First-principles data

| crystal | symmetry | method | ab-plane effective electron mass [m₀] | m_e*[001] [m₀] |
|---|---|---|---|---|
| calcium phosphide (Ca3P2) | P-3m1 | r2SCAN+rVV10 | 0.93 | 0.67 |